{"formula": "cubic In2O3", "case": "defect pair of an In monovacancy and Si at the In position (V_In–Si_In), charge -2, on the In site with 6 O at 2.18 Å and the In site with 6 O at 2.13 to 2.23 Å", "xc": "r2SCAN meta-GGA", "remark": "such values missed their lab check, which had only other elements", "initial-state In 3d binding-energy shift from the perfect crystal (one atom 2.7 Å from the defect's centre) [eV]": -0.39, "initial-state In 3d binding-energy shift from the perfect crystal (one atom 3.0 Å from the defect's centre) [eV]": -0.74, "initial-state In 3d binding-energy shift from the perfect crystal (one atom 4.2 Å from the defect's centre) [eV]": -1.01, "initial-state In 3d binding-energy shift from the perfect crystal (one atom 4.3 Å from the defect's centre) [eV]": -0.88, "initial-state In 3d binding-energy shift from the perfect crystal (one atom 4.5 Å from the defect's centre) [eV]": -1.01, "initial-state In 3d binding-energy shift from the perfect crystal (one atom 5.0 Å from the defect's centre) [eV]": -1.01}
{"formula": "the reaction Si2* → 2 Si* on Si-terminated TaSi2(10-12)", "xc": "harmonic transition-state theory on optB88-vdW//rev-vdW-DF2", "remark": "the same calculation in rev-vdW-DF2 missed its lab check on barriers; the surface itself rearranges; the saddle has no imaginary mode on a rigid slab", "log10 of the forward rate constant in s⁻¹ (200 °C)": 5.1, "log10 of the forward rate constant in s⁻¹ (300 °C)": 6.5, "log10 of the forward rate constant in s⁻¹ (400 °C)": 7.4}
{"formula": "nitrogen substituting for oxygen in amorphous indium gallium zinc oxide (In:Ga:Zn = 3:1:2)", "case": "at an O site originally bonded to Ga at 1.85 Å, Zn at 2.02 Å, Zn at 2.05 Å, In at 2.11 Å", "xc": "DD-PBE0", "remark": "a learned potential made the glass; not checked against measurements, and a related check on crystals missed; a single hole may be bound too weakly; one site in one model", "transition level below conduction band (0/-1) [eV]": 1.08, "transition level above valence band (0/-1) [eV]": 1.85}
{"formula": "gas-phase reaction of MoF6 with (CH3)3CNH2 to form Mo((CH3)3CNH)F5 by proton transfer and HF elimination", "xc": "ωB97M-V//ωB97X-D3(BJ)", "remark": "this method missed its lab check on activation energies", "activation enthalpy at 298 K (from separated reactants, singlet path) [kJ/mol]": 59.6}
{"formula": "gas-phase dissociation SiMe2(OtBu)⁻ → SiMe2⁻ + OtBu", "xc": "ωB97M-V//ωB97X-D3(BJ)", "remark": "not checked against measurements", "dissociation energy at 0 K [eV]": 4.39}
{"formula": "LiAu3", "sg": "Pm-3m", "xc": "r2SCAN + Boltzmann transport with electron-phonon scattering", "remark": "this method missed its lab check on Hall coefficients for a constant mean free path", "ordinary weak-field Hall coefficient at 295 K (negative if electron-like) [×10⁻¹⁰ m³/C]": 0.831, "phonon-limited Hall mobility at 295 K [cm²/(V s)]": 10}
{"formula": "silicon dangling bond with two N neighbors and one O neighbor, near the interface between Si(001) and Si2N2O", "case": "3.4 Å into the amorphous Si2N2O from interface 2, total charge 0, reaction: Si-H + HF → Si-F + H2", "xc": "r2SCAN+rVV10", "remark": "one path at one site in one model; not checked against measurements", "energy of the transition state relative to the neutral passivated site alone and HF in the gas [eV]": 1.28, "energy of the final state relative to the neutral passivated site alone and HF in the gas [eV]": -0.91, "reaction energy from separated reactants to separated products [eV]": -1.06}
{"formula": "ligand dissociation step Ru[C(CH2)3](CO)2(ad) → Ru(CO)2(ad) + C(CH2)3(ad) at the (10-11) face of Ru", "case": "tmm: trimethylenemethane", "xc": "optB88-vdW//rev-vdW-DF2", "remark": "the same calculation in rev-vdW-DF2 missed its lab check", "activation barrier from the adsorbed reactant [eV]": 0.68}
{"formula": "monoclinic HfO2", "case": "Li at the Hf position (Li_Hf), charge -3, no free-carrier scattering, 1e20 defects/cm³, averaged over directions", "xc": "r2SCAN + T-matrix and Boltzmann transport", "remark": "this method missed its lab check on dopants that give free carriers; the defect's scattering is probably a little low; the host's anharmonic force constants fit less well than usual; rough, as an atom is too loosely held to be harmonic", "lattice thermal conductivity at 300 K (with only the defect's force-constant change) [W/(m K)]": 8.25}
{"formula": "carbon-bridged OSG (SiCOH) with bridging CH2:O = 1:3 (model Si32C16O48H32)", "case": "reaction Si-O + HCl → Si-Cl + H-O of one molecule with one Si-O bond, lowest found in a search over such bonds", "xc": "PBE0-D3(BJ) on r2SCAN+rVV10 geometries", "remark": "barely checked against measurements; the glass is a bond-switching model; probably about 0.2 eV too low, to judge by coupled cluster on molecules; the attacked bond doesn't fully break", "transition-state energy (relative to the free gas and the empty glass) [eV]": 0.88}
{"formula": "InGaZnO4 in the amorphous state", "case": "In atom (bonded to 5 O; 3.40 Å from the defect) at an O vacancy (charge 0; the missing O was bonded to 1 In, 1 Ga and 1 Zn; nearest metals Ga at 1.7 Å, Zn at 1.8 Å, In at 2.4 Å, Zn at 3.2 Å and In at 3.4 Å)", "xc": "LAK on r2SCAN geometries", "remark": "such values missed their lab check, which had only other elements; a learned potential made the glass", "quadrupole coupling C_Q of ¹¹⁵In [MHz]": 255}
{"formula": "molybdenum film growth reaction MoO2Br2(g) + 3 CH3CH2OH(g) → Mo(s) + 3 CH3CHO(g) + 2 HBr(g) + 2 H2O(g)", "xc": "CCSD(T) with measured sublimation enthalpies", "reaction enthalpy at 298 K [eV]": 1.71}
{"formula": "Ir", "sg": "Fm-3m", "case": "P interstitial (P_i), most stable site, P next to 6 Ir, P taken from PH3 with release of H2", "xc": "r2SCAN meta-GGA", "remark": "not checked against measurements; the small cell strains the interstitial, raising its energy", "solution energy (without zero-point energy) [eV]": 3.30, "solution energy (with zero-point energy) [eV]": 3.15}
{"formula": "an N dangling bond (backed by two Si) with added H near the interface of Si4O5N2 on Si(001)", "case": "4.5 Å into the amorphous Si4O5N2 from interface 2", "xc": "r2SCAN meta-GGA", "remark": "one site in one model; a lower structure may be missing; not checked against measurements", "passivation reaction energy (negative if exothermic) exchanging atoms with H2 molecules (Fermi level at mid-gap of Si) [eV]": -1.65}
{"formula": "hydrogenated amorphous SiCN with 39 atomic percent hydrogen (simulated as Si36N22C28H54)", "case": "reaction Si-C + HF → Si-F + H-C of one molecule with one Si-C bond, at one 1.87 Å bond picked for a low transition state, with the attacked Si bonded to 4 C, and the leaving C to 1 H and 3 Si at angles of 85°, 104° and 123° to the bond", "xc": "r2SCAN on r2SCAN+rVV10 geometries", "remark": "not checked against measurements; the glass is a bond-switching model", "energy of the molecule beside the bond before it reacts (relative to the free gas and the empty glass) [eV]": -0.47}
{"formula": "Ta2C", "sg": "P-3m1", "case": "vacancy-mediated migration of Ni, on Ta's site, paired with a vacancy of Ta, rich limits set by the pure elements or spontaneous vacancies, ignoring other compounds", "xc": "PBEsol on r2SCAN geometries", "remark": "the same calculation in r2SCAN missed its lab check; diffusion in real samples may be far faster", "activation energy of diffusion with equilibrium vacancies (Ta-rich) [eV]": 8.12, "activation energy of diffusion with equilibrium vacancies (C-rich) [eV]": 7.12}